Computed values

- triclinic Ba5 N6 Ti2(100) [P-1, No. 2], outermost layer Ba, subsurface Ba: DFT-r2SCAN surface formation energy 0.59 J m⁻²
- trigonal Al3 Pt2(10-10) [P-3m1, No. 164], outermost layer a half layer of Al, subsurface PtAl: DFT-r2SCAN surface formation energy 1.62 J m⁻²
- orthorhombic As4 Hf1 Y3(201) [Cmmm, No. 65], outermost layer As4 Hf1 Y3, subsurface As4 Hf1 Y3: DFT-r2SCAN surface formation energy 0.72 J m⁻²
- ZnMoTeO6 [P21212], (001) surface, ending in 2 O over Mo: r²SCAN+rVV10 surface formation energy 0.27 J m⁻²
- Cs2AgCl3 [Pnma], (012) surface, ending in Cs over AgCl2, Cs and Cl: r²SCAN+rVV10 surface formation energy 0.30 J m⁻²
- rhombohedral Ag2 Mg1 Y4 Zn1(0001) [R-3m, No. 166], outermost layer a half layer of Mg, subsurface Y: DFT-r2SCAN surface formation energy 1.15 J m⁻²
- tetragonal Al4 Ba1(001) [I4/mmm, No. 139], outermost layer a half layer of Ba, subsurface Al: DFT-r2SCAN surface formation energy 1.03 J m⁻²
- monoclinic Ir1 O4 Sr1(111) [C2/c, No. 15], outermost layer O, subsurface O and O: DFT-r2SCAN surface formation energy 0.45 J m⁻²